Calculated properties

Q: What does Boltzmann equation in r2SCAN+rVV10 give for Be2SeTe (space group I-42d) (temperature: 300)?
A: The direction-averaged lattice thermal conductivity κL at 300 K from dispersion-corrected r2SCAN is 44.4 W/m·K, the lattice contribution to the thermal conductivity along the least conducting axis at 300 K, calculated by solving the BTE with the r²SCAN functional is 44.20 W/m·K, the lattice thermal conductivity anisotropy ratio κ_max/κ_min at 300 K (BTE, r2SCAN) is 1.01, the average relative linewidth ⟨Γ/ω⟩ at 300 K from the r2SCAN phonon Boltzmann equation is 0.25 % and the Wigner coherence term as a fraction of the total lattice thermal conductivity at 300 K (r2SCAN, Boltzmann transport) is 0.45 %.

Task: estimate the Boltzmann equation in r2SCAN+rVV10 result for CaCo2O4 (calcium cobalt oxide) (space group P2_1/m) (temperature: 300).
Answer: direction-averaged lattice thermal conductivity κL at 300 K from dispersion-corrected r2SCAN 30.5 W/m·K, lattice contribution to the thermal conductivity along the least conducting axis at 300 K, calculated by solving the BTE with the r²SCAN functional 16.23 W/m·K, lattice thermal conductivity anisotropy ratio κ_max/κ_min at 300 K (BTE, r2SCAN) 2.48, average relative linewidth ⟨Γ/ω⟩ at 300 K from the r2SCAN phonon Boltzmann equation 0.49 % and Wigner coherence term as a fraction of the total lattice thermal conductivity at 300 K (r2SCAN, Boltzmann transport) 1.11 %

Q: What does Boltzmann equation in r2SCAN+rVV10 give for arsenopyrite-type AsOsS (temperature: 300)?
A: The direction-averaged lattice thermal conductivity κL at 300 K from dispersion-corrected r2SCAN is 39.5 W/m·K, the lattice contribution to the thermal conductivity along the least conducting axis at 300 K, calculated by solving the BTE with the r²SCAN functional is 35.97 W/m·K, the lattice thermal conductivity anisotropy ratio κ_max/κ_min at 300 K (BTE, r2SCAN) is 1.25, the average relative linewidth ⟨Γ/ω⟩ at 300 K from the r2SCAN phonon Boltzmann equation is 0.29 % and the Wigner coherence term as a fraction of the total lattice thermal conductivity at 300 K (r2SCAN, Boltzmann transport) is 0.35 %.

Task: estimate the Boltzmann equation in r2SCAN+rVV10 result for O6Sc10Se9 (space group P-1) (temperature: 300).
Answer: direction-averaged lattice thermal conductivity κL at 300 K from dispersion-corrected r2SCAN 2.79 W/m·K, lattice contribution to the thermal conductivity along the least conducting axis at 300 K, calculated by solving the BTE with the r²SCAN functional 2.55 W/m·K, lattice thermal conductivity anisotropy ratio κ_max/κ_min at 300 K (BTE, r2SCAN) 1.18, mean fractional phonon linewidth ⟨Γ/ω⟩ at T = 300 K from vdW-corrected r²SCAN 2.1 % and Wigner coherence term as a fraction of the total lattice thermal conductivity at 300 K (r2SCAN, Boltzmann transport) 18.06 %

Q: What does Boltzmann equation in r2SCAN+rVV10 give for BMoSe3 (space group P-3m1) (temperature: 300)?
A: The direction-averaged lattice thermal conductivity κL at 300 K from dispersion-corrected r2SCAN is 44.5 W/m·K, the lattice contribution to the thermal conductivity along the least conducting axis at 300 K, calculated by solving the BTE with the r²SCAN functional is 1.11 W/m·K, the lattice thermal conductivity anisotropy ratio κ_max/κ_min at 300 K (BTE, r2SCAN) is 59.44, the average relative linewidth ⟨Γ/ω⟩ at 300 K from the r2SCAN phonon Boltzmann equation is 0.26 % and the Wigner coherence term as a fraction of the total lattice thermal conductivity at 300 K (r2SCAN, Boltzmann transport) is 0.14 %.

Task: estimate the Boltzmann equation in r2SCAN+rVV10 result for CsVW2S6 (cesium vanadium tungsten sulfide) (space group P-62m) (temperature: 300).
Answer: direction-averaged lattice thermal conductivity κL at 300 K from dispersion-corrected r2SCAN 7 W/m·K, lattice contribution to the thermal conductivity along the least conducting axis at 300 K, calculated by solving the BTE with the r²SCAN functional 0.91 W/m·K, lattice thermal conductivity anisotropy ratio κ_max/κ_min at 300 K (BTE, r2SCAN) 10.94, average relative linewidth ⟨Γ/ω⟩ at 300 K from the r2SCAN phonon Boltzmann equation 0.62 % and Wigner coherence term as a fraction of the total lattice thermal conductivity at 300 K (r2SCAN, Boltzmann transport) 0.59 %

Q: What does Boltzmann equation in r2SCAN+rVV10 give for TmCuMgS3 (thulium copper magnesium sulfide) (space group R3m) (temperature: 300)?
A: The direction-averaged lattice thermal conductivity κL at 300 K from dispersion-corrected r2SCAN is 4.8 W/m·K, the lattice contribution to the thermal conductivity along the least conducting axis at 300 K, calculated by solving the BTE with the r²SCAN functional is 3.48 W/m·K, the lattice thermal conductivity anisotropy ratio κ_max/κ_min at 300 K (BTE, r2SCAN) is 1.58, the average relative linewidth ⟨Γ/ω⟩ at 300 K from the r2SCAN phonon Boltzmann equation is 2.58 % and the Wigner coherence term as a fraction of the total lattice thermal conductivity at 300 K (r2SCAN, Boltzmann transport) is 3.21 %.